Computed values

reactant complex (RC) of the silylation InF₃(g) + Si₂H₆(g) → In(SiH₃)F₂(g) + SiH₃F(g), singlet | PBE0-D3(BJ)//ωB97X-D3(BJ) (remark: not checked against measurements) | ΔH(298 K) relative to separated reactants -38.0 kJ/mol
acetic acid adsorbed on hydroxylated monoclinic HfO2(-111), with 2.3 terminal OH, 2.3 bridging OH and 2.3 H2O per nm², coverage 0.76 per nm², intact | rev-vdW-DF2//r²SCAN+rVV10 (remark: not checked against measurements; at best metastable, as a reacted form is lower in r2SCAN+rVV10) | adsorbate binding energy E_b (more negative = stronger binding) -1.29 eV
zinc-blende aluminum monophosphide (F4̄3m, No. 216), Oᵢ, charge -2 | r²SCAN | isotropic on-site force constant of O 11.6 eV/Å²
CH3C(O)CHCCH adsorbed on Al/Ir-terminated IrAl(110) | optB88-vdW//rev-vdW-DF2 (remark: the same calculation in rev-vdW-DF2 missed its lab check) | formation energy relative to CH₄(g), H₂O(g) and H₂(g) 4.52 eV
gas-phase dissociation allyl⁻ → CH2=C=CH2 + H⁻, parent molecule: allyl radical | ωB97M-V//ωB97X-D3(BJ) (remark: not checked against measurements) | dissociation energy at 0 K 2.10 eV
reaction Ru(cymene)(chd)* → Ru(cyclo[CH2CHCHCHCHCH])(cymene)* + H* on Ru(0001) precovered with 5.7 NH per nm², 1.59 nm² cell, chd: 1,3-cyclohexadiene, cymene: p-cymene | harmonic transition-state theory on r²SCAN+rVV10//rev-vdW-DF2 (remark: the same calculation in rev-vdW-DF2 missed its lab check on clean surfaces' barriers; may be too fast, as any rise to the separated fragments isn't counted) | log10(k_1/s⁻¹), forward step, T = 200 °C 5.0 | log10(k_1/s⁻¹), forward step, T = 300 °C 6.3 | log10(k_1/s⁻¹), forward step, T = 400 °C 7.1
amorphous 2:1:3 indium-gallium-zinc oxide, O atom (bonded to 2 In and 2 Zn; 2.63 Å from the defect) at interstitial H (charge -1; as H on metal; nearest metals In at 1.8 Å, In at 2.5 Å, In at 2.9 Å, In at 3.2 Å and Zn at 3.3 Å) | HSE06 on r²SCAN geometries (remark: such values missed their lab check; a learned potential made the glass; usually not the lowest form at this charge; the sign means little, as η is near 1) | ¹⁷O NMR quadrupolar coupling parameter C_Q 2.52 MHz
surface reaction SiN(CH₃)₂_ads → N(CH₃)₂_ads + Si_ads on single-crystal Mo(110) | RPBE//rev-vdW-DF2 (remark: not checked against measurements) | reaction energy at infinite separation of the adsorbed species 0.21 eV
V_O in a-In-Zn-O (In:Zn = 1:2), 156-atom sample no. 3, Fermi level at the conduction band minimum, against ½O2 | HSE06 (remark: a learned potential made the glass; not checked against measurements) | ΔE_f(min) + ΔE_m(long-range) for charge state +2 2.72 eV
wurtzite AlN (P63mc), N on Al's site, net spin 1 μB at charge +3 and 0 μB at charge +2, in a metastable form at charge +2 | r²SCAN (remark: one charge would lose its carrier to a band; from an extrapolated curve; such values missed their lab check) | relaxation energy in charge state +3, from the equilibrium geometry of charge state +2 2.64 eV
the gas-phase dissociation SnF4(NH3) → SnF4 + NH3 | r²SCAN-D4//ωB97X-D3(BJ) (remark: not checked against measurements) | ΔE_diss(0 K) 1.23 eV
aqueous cleavage of the Si-F bond of Si(OSiH3)3-F (a cluster model of fluorinated SiO2) by water, 3 further explicit waters, in pure water, associative path | LC-ωPBE-D3(BJ)/SMD//B3LYP-D4 (remark: this method missed its lab check) | Gibbs energy of the fourth transition state relative to the separated reactants (Si-F breaks and 2 H transfers, 25 °C) 64.5 kJ/mol | G(product complex) − G(separated reactants) at 25 °C 30.5 kJ/mol
aqueous half-reaction [RuOF4(OH)]⁻ + 2 H⁺ + 2 e⁻ ⇌ [RuF4(OH)(H2O)]⁻ | ωB97M-V/C-PCM//B3LYP-D4 with no outer waters (remark: the same calculation in ωB97M-V/SMD missed its lab check) | standard reduction potential E° versus the standard hydrogen electrode 1.73 V
polar orthorhombic (Pca21) ZrO₂ with La on 6.25% of the cation sites and compensating vacancies on 1.56% of the O sites, stress-free, one quasi-random Zr30La2O63 cell, uniform polarization reversal with the polar and spacer layers swapping roles | HSE06 on r²SCAN+rVV10 geometries | calculated band-gap energy (at the transition state) 5.08 eV
Si DB with three O nearest neighbours near the Si(001)/SiO₂ interface (model #4), 3.3 Å into the amorphous SiO2 from interface 1, total charge 0, reaction: Si• + H2 → Si-H + H | RPBE + transition-state theory with a kT/h prefactor (remark: one path at one site in one model; the same calculation in HSE06 missed its lab check) | log10(k_forward [s⁻¹]), ZPE included, at 125 °C 6.4 | log10(k_forward [s⁻¹]), ZPE included, at 400 °C 9.3
amorphous In₂O₃, O atom (bonded to 3 In; 3.54 Å from the defect) at an O vacancy (charge 0; the missing O was bonded to 4 In; nearest metals In at 1.6 Å, In at 1.8 Å, In at 2.2 Å, In at 2.5 Å and In at 3.6 Å) | r²SCAN (remark: such values missed their lab check; a learned potential made the glass) | ¹⁷O NMR quadrupolar coupling parameter C_Q 4.41 MHz | electric field gradient asymmetry parameter 0.49
low quartz (silicon(IV) oxide), (Fᵢ + Hᵢ) complex, charge 0, atom: O with 1 H at 0.97 Å and 1 Si at 1.65 Å, 1.0 Å from the defect | HSE06 ΔSCF on r²SCAN geometries (remark: such values missed their lab check) | change in oxygen 1s binding energy from its perfect-crystal value 0.57 eV
amorphous Ga-Zn oxide (Ga:Zn = 5:1), Zn atom (bonded to 5 O; to 4 O without the defect; 3.13 Å from the defect) at interstitial H (charge -1; as H on metal; nearest metals Zn at 1.7 Å, Ga at 1.7 Å, Zn at 3.1 Å, Ga at 3.2 Å and Zn at 3.2 Å) | r²SCAN (remark: such values missed their lab check; a learned potential made the glass; usually not the lowest form at this charge; includes a lasting rearrangement of the glass) | ⁶⁷Zn NQCC (C_Q) 23.6 MHz | electric field gradient asymmetry parameter 0.80
amorphous indium-zinc oxide (1:3 In:Zn), In atom (bonded to 5 O at 2.07 to 2.17 Å), defect-free, quenched sample 2 | r²SCAN (remark: such values missed their lab check, which had only other elements; a learned potential made the glass) | C_Q(¹¹⁵In) -141 MHz | electric field gradient asymmetry parameter 0.65
Al3Ti (I4/mmm), free-standing 0.69 nm thick (112) film, D022 structure, 3 atomic layers | RPBE on rescaled r²SCAN geometries (remark: not checked against measurements) | energy ΔE above the bulk crystalline phase (T = 0 K) 0.413 eV per atom | excess energy per unit nominal surface area at 0 K 1.41 J m-2
free-standing GeO₂ in the rutile structure (P42/mnm, (101) slab, thickness = 6 cation layers), 2×1 cell, with 1 NH3 taken up on each face per 46 Å² cell | r²SCAN+rVV10 (remark: not checked against measurements; sensitive to the arrangement of H; the k-mesh can miss a band edge) | E_vac − E_CBM(bulk) averaged over both faces 3.61 eV
reaction Hf(N(CH3)2)2N* + H* → Hf(N(CH3)2)N* + HN(CH3)2* on Hf/N-terminated HfN(100) | RPBE//rev-vdW-DF2 (remark: this method puts whole depositions too far uphill; the program warned about an electronic state) | reaction energy at infinite separation of the adsorbed species 1.40 eV
β-Si₃N₄(0001) bearing 6.0 NH₂ groups and 6.0 NH groups per nm², reaction N-H* + SiMe2(NMe2)2 → N-SiMe2(NMe2)* + HNMe2 (first ligand exchange), 1.50 nm² cell | HSE06-D3(BJ)//r²SCAN+rVV10 (remark: not checked against measurements) | adsorption energy before reaction, E(adsorbed) − E(separated) -0.66 eV | reaction energy ΔE, separated reactants → separated products -0.52 eV | E_rxn at the most stable site found (separated products vs. separated reactants) -0.58 eV | energy change from separated reactants to products still adsorbed on the surface -0.87 eV | energy required to desorb the gaseous product 0.35 eV
the gas-phase dissociative ionization e⁻ + NbF5(OH2) → NbF4(OH2) + F⁺ + 2 e⁻ | B2GP-PLYP-D3(BJ)//ωB97X-D3(BJ) (remark: not checked against measurements) | 0 K thermochemical limit for the reaction 22.76 eV